First-principles data

With scalar-relativistic MP2, we obtain for an isolated system of one neutral lithium atom and one neutral platinum atom (lowest electronic state found, relative to the separated-atom limit) (remark: not checked against measurements; lacks spin-orbit coupling, which matters here) a V(r = 0.7 Å) of 122.9 eV, a V(r = 0.8 Å) of 73.38 eV, a V(r = 0.9 Å) of 44.01 eV, a V(r = 1 Å) of 26.26 eV, a V(r = 1.1 Å) of 15.51 eV and a V(r = 1.2 Å) of 8.970 eV.
Calculations on SiSn3Zr5 [P6_3/mcm, #193] (geometry optimized at the r²SCAN level) with PBEsol + Boltzmann transport with a constant relaxation time (remark: the same calculation in r2SCAN missed its lab check on Hall coefficients for a constant mean free path; so anisotropic that a polycrystal's value can lie far from the mean) yield an ordinary R_H at 295 K (H ∥ a, low-field limit, negative if electron-like) of -3.39 ×10⁻¹⁰ m³/C, an ordinary Hall resistivity per unit field ρ_H/B at 295 K for weak B along c (negative for electron-like conduction) of 0.308 ×10⁻¹⁰ m³/C and an orientation-averaged normal Hall coefficient at 295 K (low field, negative for n-type conduction) of -2.16 ×10⁻¹⁰ m³/C.
With rev-vdW-DF2, we obtain for hydrogen adatom on oxygen-precovered ruthenium (0001) (3.9 × 10¹⁴ O atoms/cm²) (supercell area of 1.02 nm²) an adsorbate net charge from Bader charge analysis of -0.21 e, a ΔΦ_ads of 0.03 eV and a highest harmonic vibrational frequency of the adsorbate of 1125 cm⁻¹.
Calculations on the initial uptake of tricarbonyl(trimethylenemethane)ruthenium after the inhibitor ethanol (100 Pa; a layer with a one-molecule gap in each cell wherever it stays) on pair of bare Co(0001) and, as its reference, amorphous SiO2 with 4.1 OH/nm² (under 10 Pa of precursor) with transition-state theory on r²SCAN+rVV10 (no better than guessing on published processes) (remark: this method missed its lab check on sticking probabilities; first steps on ideal surfaces, not a film's selectivity; one patch of a glass that a learned potential made; the limits are for a further step that takes 1 s or no time; the reference surface relaxed to a lower form; the slab has a lower form; this approach missed its lab check on selectivity; uptake on Co(0001) is rough) yield a lower bound on the base-10 logarithm of the uptake rate on Co(0001) relative to SiO2 at 250 °C of -3.7, a lower bound on the base-10 logarithm of the uptake rate on Co(0001) relative to SiO2 at 350 °C of -3.1, an orders of magnitude by which uptake on Co(0001) is faster than on SiO2 at 250 °C, upper limit of -2.2 and an orders of magnitude by which uptake on Co(0001) is faster than on SiO2 at 350 °C, upper limit of 0.1.
With DFT-PBEsol, we obtain for an adsorbed niobium atom on the Al-terminated (103) facet of Al3Nb in the D0_22 phase (without reconstruction, thermodynamically most stable termination) (remark: not checked against measurements; its lowest form is Nb on Al's site plus Al adatom; uses lower magnetic states in which it wasn't relaxed; this ideal face wouldn't be stable in equilibrium) an effective energy of formation at 300 °C with respect to the bulk stoichiometric crystal of 1.38 eV.
Calculations on dissociation of adsorbed CH3CHCH into adsorbed CH3CCH and an adsorbed H atom on Si-terminated PtSi(011) (axes b < a < c) with optB88-vdW//rev-vdW-DF2 (remark: the same calculation in rev-vdW-DF2 missed its lab check) yield a reaction barrier measured from the adsorbed reactant of 1.56 eV.
Calculations on chromium incorporated on the zinc sublattice in B4 OZn (charge +2, spin 1, about C3v symmetry, nucleus: O with 1 Cr at 1.78 Å and 3 Zn at 2.11 to 2.13 Å, 1.78 Å from the atom with the most spin, mean of 3 alike) with DFT-HSE06 yield a Fermi contact hyperfine coupling a_iso of ¹⁷O of 1.14 MHz, an axial component of the ¹⁷O hyperfine tensor, (A∥ − A_iso)/2 of 4.38 MHz, a ¹⁷O nuclear quadrupole coupling e²Qq/h of -2.29 MHz, a nuclear quadrupole coupling asymmetry η of 0.25 and an integrated spin magnetization in the atom's Voronoi volume of 0.017 electrons.
With LAK, we obtain for interstitial O in a stack of amorphous Al2O3 between TiN(001) electrodes with 5.2 more O per nm² (2.1 Å from the electrode's outer plane at interface 2, 8.6×10¹³ per cm²) (remark: one site in one model; the defect moves or rebonds away from this site; includes another atom's leaving its site; includes a wider rearrangement of the stack; not checked against measurements) a defect formation energy at the electrode Fermi level, referenced to O2 molecules of -1.91 eV.
Calculations on AlCl3 on AlN(10-10) with full OH coverage of the top Al atoms and full H coverage of the top N atoms (one per atom) (non-dissociative adsorption, θ = 1.08 nm⁻²) with r²SCAN+rVV10 (remark: the surface is metastable, as it has a lower form; a bond of the surface opens) yield a Q_Bader(adsorbate), net of 0.02 e and a shift in the local vacuum level above the surface upon adsorption of 1.32 eV.
Calculations on an O atom (bonded to 2 In, 1 Ga and 1 Zn; 3.34 Å from the defect) at an O vacancy (charge +2; the missing O was bonded to 3 In and 1 Zn; nearest metals In at 1.8 Å, Zn at 2.2 Å, In at 2.4 Å, In at 2.6 Å and Zn at 3.3 Å) in amorphous InGaZnO4 generated with a cooling rate of 270 K/ps with DFT-r2SCAN (remark: not checked against measurements; a learned potential made the glass; includes a lasting rearrangement of the glass; without the cell's charged background, about 0.2 eV higher per unit of positive charge; with the core hole its sign may differ) yield an initial-state O 1s binding energy relative to the average for oxygen in the defect-free film of 0.54 eV and an O 1s binding energy shift in the initial-state approximation, relative to the same atom without the defect of 0.10 eV.
With HSE06 on r²SCAN geometries, we obtain for a hydroxyl's H at interstitial H (charge +1) in non-crystalline In2O3 (remark: such values missed their lab check, which had only other elements; a learned potential made the glass; some sites aren't minima in HSE06; some sites include a lasting rearrangement of the glass) an average absolute value of C_Q(²H) across 16 sites of 0.240 MHz, a min. absolute ²H QCC (C_Q, 16 sites) of 0.107 MHz, a ²H nuclear quadrupole coupling constant C_Q (absolute value, maximum over 16 sites) of 0.299 MHz, a site-to-site variation in the absolute ²H quadrupole coupling constant C_Q (1σ, 16 sites) of 0.050 MHz, a size of the quadrupole coupling C_Q of ²H (mean over the 4 sites where its O is bonded to 2 In) of 0.235 MHz and a size of the quadrupole coupling C_Q of ²H (mean over the 11 sites where its O is bonded to 3 In) of 0.238 MHz.
With DFT-r2SCAN, we obtain for Ta on Hf's site in HfO2 [P42/nmc] (remark: this charge state isn't settled) a nearest-neighbour Ta–O distance, charge state -3 of 2.10 Å and an off-centre displacement of the Ta atom at charge -3 of 0.48 Å.
Calculations on substitutional N on the O site plus added F near the a-SiO2/a-InGaZnO4 heterointerface (interface model 2) (distance from interface 1 into the amorphous InGaZnO4: 1.5 Å) with DFT-r2SCAN (remark: one site in one model; shallow levels aren't counted; includes a wider rearrangement of the stack) yield a lowest-formation-energy charge state with the Fermi level at the valence band edge of amorphous InGaZnO4 of 3 e and a q(E_F = E_CBM), a-InGaZnO4 of 0.00 e.
With optB88-vdW//rev-vdW-DF2, we obtain for cyclo[CH2CH2CH2CH2CH]_ads → cyclo[CH2CH2CH2CHCH]_ads + H_ads at the tungsten (110) surface (remark: not checked against measurements) a ΔE of reaction with adsorbates at infinite separation of -0.68 eV.
With RPBE, we obtain for Re at the Σ13 (431)[-111] symmetric tilt grain boundary in bcc Mo (one solute atom per 1.01 nm²) (remark: only its sign in r2SCAN was checked against measurements) a Rice-Wang embrittlement energy per solute atom, signed negative for embrittlers and positive for cohesion enhancers, solute not redistributed after cleavage of 0.36 eV.
With r²SCAN-D4//rev-vdW-DF2, we obtain for bulk crystalline rhodium acetylacetonate [Rh(acac)3] (molecular solid in P21/c, primitive cell of 4 formula units, assumed to pack like the corresponding chromium compound) (remark: the same calculation in rev-vdW-DF2 missed its lab check on differences between like compounds; melting and decomposition are ignored; this method overstates metal-organics' vapor pressures, on average over tenfold) a vapour pressure at 25 °C expressed as log₁₀(p/Pa) of -4.2, a vapour pressure at 100 °C expressed as log₁₀(p/Pa) of 0.5, a vapour pressure at 150 °C expressed as log₁₀(p/Pa) of 2.7, a vapour pressure at 200 °C expressed as log₁₀(p/Pa) of 4.3 and a sublimation temperature at 1 Torr vapor pressure of 410 K.
With r²SCAN+rVV10, we obtain for the etch step (*Si)2SiF2 + H2O2(g) → (*Si)SiF2(OH) + *Si(OH) (H2O2 breaking the Si-Si back bond; once the site has reacted with 1 HF) on dimer-reconstructed Si(100)-(2×1) surface with each dimer atom capped by one H (1.18 nm² supercell) (remark: not checked against measurements) a reaction energy from the separated reactants to the product of -4.92 eV and a ΔE (separated reactants → product, best site) of -5.15 eV.
With harmonic transition-state theory on rev-vdW-DF2, we obtain for AlH2(CH2CHCH2)* dissociation to AlH(CH2CHCH2)* + H* on the IrAl(110) surface exposing both Al and Ir (remark: this method missed its lab check on barriers) a lg(k_rev/s⁻¹) at 300 °C, site-normalised, unit coverages of 11.6 and a log10 of the reactive sticking coefficient at 300 °C of 0.0.
With DFT-HSE06, we obtain for iron incorporated on the gallium sublattice in β-Ga2O3 (charge +1, spin 2, on the Ga site with 6 O at a mean 2.00 Å, about C1 symmetry, nucleus: O with 3 Ga at 1.86 to 2.04 Å and 1 Fe at 2.16 Å, 2.16 Å from the atom with the most spin) (remark: the ground state is unsure) an oxygen-17 hyperfine interaction tensor eigenvalue closest to zero of -8.18 MHz, a ¹⁷O principal hyperfine coupling constant (middle by magnitude) of -8.28 MHz, a largest-magnitude principal value of the ¹⁷O hyperfine tensor of -20.4 MHz and a core-polarization contribution to the ¹⁷O isotropic hyperfine coupling constant of 2.92 MHz.
With RPBE + transition-state theory with r²SCAN vibrations, we obtain for OsSi [Pm-3m, #221] (Si excess of 0.2 at.%) (remark: the same calculation in r2SCAN missed its lab check on diffusion in compounds; a lower path may exist) a diffusion activation energy Q of Os for net transport, not tracer diffusion, at 300 °C of 3.19 eV, a log10 D_Os (cm²/s) at 100 °C, net transport, not tracer of -51.2, a log10 D_Os (cm²/s) at 300 °C, net transport, not tracer of -36.1 and a log10 D_Os (cm²/s) at 400 °C, net transport, not tracer of -31.9.
With RPBE on rescaled r²SCAN geometries, we obtain for a free-standing 0.44 nm diameter [100] nanowire of TaAs [I41md] (3 atoms per repeat, as TaAs2) (remark: not checked against measurements; the relaxation wasn't fully converged) an E − E_bulk per atom (0 K, μ of excess atoms set to that of grey As) of 1.238 eV atom⁻¹ and a nominal-area surface energy γ (0 K, excess atoms at the chemical potential of bulk gray As) of 1.23 J/m2.
With r²SCAN on r²SCAN+rVV10 geometries, we obtain for a free-standing (001) film of 5 cation layers cut from rutile (P42/mnm) SnO2 (bare) (remark: not checked against measurements) a γ_surf (mean of both faces) of 2.21 J/m2, a relative energy E_rel (bulk P42/mnm rutile = 0) of 1244.1 meV per cation and a magnitude of the vacuum potential step across the slab of 0.00 eV.
With r²SCAN + transition-state theory with a kT/h prefactor, we obtain for a Si dangling bond (backed by three Si, a centre of the Pb family) near the interface of SiO2/Si(110) (0.9 Å into the Si from interface 1, total charge 0, reaction: Si• + H2 → Si-H + H) (remark: one path at one site in one model; the released atom ends up bonded, not free; the same calculation in HSE06 missed its lab check) a log₁₀ of the forward reaction rate (s⁻¹) including zero-point energy at 125 °C of 2.0, a log₁₀ of the forward reaction rate (s⁻¹) including zero-point energy at 400 °C of 6.7, a common logarithm of the zero-point-corrected back-reaction rate in s⁻¹ at 125 °C of 3.8 and a common logarithm of the zero-point-corrected back-reaction rate in s⁻¹ at 400 °C of 7.8.
With ωB97X-D3(BJ), we obtain for the gas-phase silylation Rh(C2H4)2(acac) + SiH4 → Rh(C2H4)2(SiH3) + Hacac (Hacac: acetylacetone (enol), acac: acetylacetonate) a 298 K reaction entropy at 1 bar of 59.6 J/(mol K) and a zero-point energy difference (products minus reactants) of 4.3 kJ mol⁻¹.